Calculated properties

## gaseous Co(C2H4)2, name: bis(ethylene)cobalt
binary-encounter-Bethe (BEB) theory on G0W0 levels//ωB97X-D3(BJ) results
remark: not checked against measurements; spin-contaminated
Maxwellian EII rate coefficient at kT_e = 2 eV: 9.8e-16 m³/s
Maxwellian EII rate coefficient at kT_e = 3 eV: 5.3e-15 m³/s
Maxwellian EII rate coefficient at kT_e = 5 eV: 2.7e-14 m³/s
Maxwellian EII rate coefficient at kT_e = 10 eV: 1.2e-13 m³/s

## gaseous TiCpH, name: (cyclopentadienyl)hydridotitanium
binary-encounter-Bethe (BEB) theory on G0W0 levels//ωB97X-D3(BJ) results
remark: not checked against measurements
Maxwellian EII rate coefficient at kT_e = 2 eV: 1e-15 m³/s
Maxwellian EII rate coefficient at kT_e = 3 eV: 6e-15 m³/s
Maxwellian EII rate coefficient at kT_e = 5 eV: 3e-14 m³/s
Maxwellian EII rate coefficient at kT_e = 10 eV: 1.3e-13 m³/s

## gaseous TaOI, name: iodooxotantalum
binary-encounter-Bethe (BEB) theory on G0W0 levels//ωB97X-D3(BJ) results
remark: not checked against measurements; a ground state's spin is unsure
Maxwellian EII rate coefficient at kT_e = 2 eV: 8e-16 m³/s
Maxwellian EII rate coefficient at kT_e = 3 eV: 5.1e-15 m³/s
Maxwellian EII rate coefficient at kT_e = 5 eV: 2.7e-14 m³/s
Maxwellian EII rate coefficient at kT_e = 10 eV: 1.1e-13 m³/s

## gaseous SnMe2(CF3), name: dimethyl(trifluoromethyl)tin
binary-encounter-Bethe (BEB) theory on G0W0 levels//ωB97X-D3(BJ) results
remark: not checked against measurements
Maxwellian EII rate coefficient at kT_e = 2 eV: 3.8e-16 m³/s
Maxwellian EII rate coefficient at kT_e = 3 eV: 2.8e-15 m³/s
Maxwellian EII rate coefficient at kT_e = 5 eV: 1.8e-14 m³/s
Maxwellian EII rate coefficient at kT_e = 10 eV: 9.6e-14 m³/s

## gaseous SiHBr2, name: dibromosilyl radical
binary-encounter-Bethe (BEB) theory on G0W0 levels//ωB97X-D3(BJ) results
remark: not checked against measurements
Maxwellian EII rate coefficient at kT_e = 2 eV: 4.4e-16 m³/s
Maxwellian EII rate coefficient at kT_e = 3 eV: 3.5e-15 m³/s
Maxwellian EII rate coefficient at kT_e = 5 eV: 2.1e-14 m³/s
Maxwellian EII rate coefficient at kT_e = 10 eV: 1e-13 m³/s

## gaseous W(N2), name: (dinitrogen)tungsten
binary-encounter-Bethe (BEB) theory on G0W0 levels//ωB97X-D3(BJ) results
remark: not checked against measurements; a ground state's spin is unsure
Maxwellian EII rate coefficient at kT_e = 2 eV: 2.1e-15 m³/s
Maxwellian EII rate coefficient at kT_e = 3 eV: 9.1e-15 m³/s
Maxwellian EII rate coefficient at kT_e = 5 eV: 3.4e-14 m³/s
Maxwellian EII rate coefficient at kT_e = 10 eV: 1.1e-13 m³/s

## gaseous InMe(SiH3), name: methyl(silyl)indium
binary-encounter-Bethe (BEB) theory on G0W0 levels//ωB97X-D3(BJ) results
remark: not checked against measurements
Maxwellian EII rate coefficient at kT_e = 2 eV: 1e-15 m³/s
Maxwellian EII rate coefficient at kT_e = 3 eV: 5.5e-15 m³/s
Maxwellian EII rate coefficient at kT_e = 5 eV: 2.7e-14 m³/s
Maxwellian EII rate coefficient at kT_e = 10 eV: 1.1e-13 m³/s

## gaseous GeH(OMe)2, name: hydridodimethoxogermanium
binary-encounter-Bethe (BEB) theory on G0W0 levels//ωB97X-D3(BJ) results
remark: not checked against measurements
Maxwellian EII rate coefficient at kT_e = 2 eV: 3.5e-16 m³/s
Maxwellian EII rate coefficient at kT_e = 3 eV: 2.7e-15 m³/s
Maxwellian EII rate coefficient at kT_e = 5 eV: 1.7e-14 m³/s
Maxwellian EII rate coefficient at kT_e = 10 eV: 9e-14 m³/s

## gaseous SeCl, name: selenium monochloride
binary-encounter-Bethe (BEB) theory on G0W0 levels//ωB97X-D3(BJ) results
remark: not checked against measurements
Maxwellian EII rate coefficient at kT_e = 2 eV: 3.1e-16 m³/s
Maxwellian EII rate coefficient at kT_e = 3 eV: 2.3e-15 m³/s
Maxwellian EII rate coefficient at kT_e = 5 eV: 1.4e-14 m³/s
Maxwellian EII rate coefficient at kT_e = 10 eV: 6.3e-14 m³/s

## gaseous ReO3(OH), name: hydroxotrioxorhenium
binary-encounter-Bethe (BEB) theory on G0W0 levels//ωB97X-D3(BJ) results
remark: not checked against measurements
Maxwellian EII rate coefficient at kT_e = 2 eV: 8.7e-17 m³/s
Maxwellian EII rate coefficient at kT_e = 3 eV: 1e-15 m³/s
Maxwellian EII rate coefficient at kT_e = 5 eV: 9e-15 m³/s
Maxwellian EII rate coefficient at kT_e = 10 eV: 5.8e-14 m³/s

## gaseous LaH(NHMe)2, name: hydridobis(methylamido)lanthanum
binary-encounter-Bethe (BEB) theory on G0W0 levels//ωB97X-D3(BJ) results
remark: not checked against measurements
Maxwellian EII rate coefficient at kT_e = 2 eV: 1.4e-15 m³/s
Maxwellian EII rate coefficient at kT_e = 3 eV: 8e-15 m³/s
Maxwellian EII rate coefficient at kT_e = 5 eV: 3.9e-14 m³/s
Maxwellian EII rate coefficient at kT_e = 10 eV: 1.6e-13 m³/s

## gaseous TaCl3I, name: trichloroiodotantalum
binary-encounter-Bethe (BEB) theory on G0W0 levels//ωB97X-D3(BJ) results
remark: not checked against measurements
Maxwellian EII rate coefficient at kT_e = 2 eV: 7.8e-16 m³/s
Maxwellian EII rate coefficient at kT_e = 3 eV: 5.6e-15 m³/s
Maxwellian EII rate coefficient at kT_e = 5 eV: 3.4e-14 m³/s
Maxwellian EII rate coefficient at kT_e = 10 eV: 1.6e-13 m³/s

## gaseous AsH2(tBu), name: (tert-butyl)arsine
binary-encounter-Bethe (BEB) theory on G0W0 levels//ωB97X-D3(BJ) results
remark: not checked against measurements
Maxwellian EII rate coefficient at kT_e = 2 eV: 4.6e-16 m³/s
Maxwellian EII rate coefficient at kT_e = 3 eV: 3.7e-15 m³/s
Maxwellian EII rate coefficient at kT_e = 5 eV: 2.4e-14 m³/s
Maxwellian EII rate coefficient at kT_e = 10 eV: 1.2e-13 m³/s

## gaseous SiMe2(NMe2), name: (dimethylamido)dimethylsilicon
binary-encounter-Bethe (BEB) theory on G0W0 levels//ωB97X-D3(BJ) results
remark: not checked against measurements
Maxwellian EII rate coefficient at kT_e = 2 eV: 9.7e-16 m³/s
Maxwellian EII rate coefficient at kT_e = 3 eV: 5.6e-15 m³/s
Maxwellian EII rate coefficient at kT_e = 5 eV: 3e-14 m³/s
Maxwellian EII rate coefficient at kT_e = 10 eV: 1.4e-13 m³/s

## gaseous BiBr2, name: bismuth dibromide
binary-encounter-Bethe (BEB) theory on G0W0 levels//ωB97X-D3(BJ) results
remark: not checked against measurements
Maxwellian EII rate coefficient at kT_e = 2 eV: 7.8e-16 m³/s
Maxwellian EII rate coefficient at kT_e = 3 eV: 5.4e-15 m³/s
Maxwellian EII rate coefficient at kT_e = 5 eV: 2.9e-14 m³/s
Maxwellian EII rate coefficient at kT_e = 10 eV: 1.3e-13 m³/s

## gaseous GaFCl, name: chlorofluorogallium
binary-encounter-Bethe (BEB) theory on G0W0 levels//ωB97X-D3(BJ) results
remark: not checked against measurements
Maxwellian EII rate coefficient at kT_e = 2 eV: 1.3e-16 m³/s
Maxwellian EII rate coefficient at kT_e = 3 eV: 1.2e-15 m³/s
Maxwellian EII rate coefficient at kT_e = 5 eV: 8.7e-15 m³/s
Maxwellian EII rate coefficient at kT_e = 10 eV: 4.7e-14 m³/s

## gaseous VEt3(OH), name: triethyl(hydroxo)vanadium
binary-encounter-Bethe (BEB) theory on G0W0 levels//ωB97X-D3(BJ) results
remark: not checked against measurements
Maxwellian EII rate coefficient at kT_e = 2 eV: 7.4e-16 m³/s
Maxwellian EII rate coefficient at kT_e = 3 eV: 5.6e-15 m³/s
Maxwellian EII rate coefficient at kT_e = 5 eV: 3.5e-14 m³/s
Maxwellian EII rate coefficient at kT_e = 10 eV: 1.8e-13 m³/s

## gaseous RhCl(CO)3, name: tricarbonylchlororhodium
binary-encounter-Bethe (BEB) theory on G0W0 levels//ωB97X-D3(BJ) results
remark: not checked against measurements
Maxwellian EII rate coefficient at kT_e = 2 eV: 5.4e-16 m³/s
Maxwellian EII rate coefficient at kT_e = 3 eV: 4e-15 m³/s
Maxwellian EII rate coefficient at kT_e = 5 eV: 2.4e-14 m³/s
Maxwellian EII rate coefficient at kT_e = 10 eV: 1.2e-13 m³/s

## gaseous PbCl2, name: lead dichloride
binary-encounter-Bethe (BEB) theory on G0W0 levels//ωB97X-D3(BJ) results
remark: not checked against measurements; too low, as an outer core shell is left out
Maxwellian EII rate coefficient at kT_e = 2 eV: 3.6e-16 m³/s
Maxwellian EII rate coefficient at kT_e = 3 eV: 3.1e-15 m³/s
Maxwellian EII rate coefficient at kT_e = 5 eV: 2e-14 m³/s
Maxwellian EII rate coefficient at kT_e = 10 eV: 9.4e-14 m³/s

## gaseous MeNO2, name: nitromethane
binary-encounter-Bethe (BEB) theory on G0W0 levels//ωB97X-D3(BJ) results
remark: not checked against measurements
Maxwellian EII rate coefficient at kT_e = 2 eV: 7.3e-17 m³/s
Maxwellian EII rate coefficient at kT_e = 3 eV: 7.8e-16 m³/s
Maxwellian EII rate coefficient at kT_e = 5 eV: 6.3e-15 m³/s
Maxwellian EII rate coefficient at kT_e = 10 eV: 4e-14 m³/s

## gaseous Ni(CO)3(PH3), name: tricarbonyl(phosphine)nickel
binary-encounter-Bethe (BEB) theory on G0W0 levels//ωB97X-D3(BJ) results
remark: not checked against measurements
Maxwellian EII rate coefficient at kT_e = 2 eV: 5.6e-16 m³/s
Maxwellian EII rate coefficient at kT_e = 3 eV: 3.6e-15 m³/s
Maxwellian EII rate coefficient at kT_e = 5 eV: 2.1e-14 m³/s
Maxwellian EII rate coefficient at kT_e = 10 eV: 1.1e-13 m³/s

## gaseous SnMe(NMe2)3, name: tris(dimethylamido)(methyl)tin
binary-encounter-Bethe (BEB) theory on G0W0 levels//ωB97X-D3(BJ) results
remark: not checked against measurements
Maxwellian EII rate coefficient at kT_e = 2 eV: 1.4e-15 m³/s
Maxwellian EII rate coefficient at kT_e = 3 eV: 8.8e-15 m³/s
Maxwellian EII rate coefficient at kT_e = 5 eV: 5e-14 m³/s
Maxwellian EII rate coefficient at kT_e = 10 eV: 2.5e-13 m³/s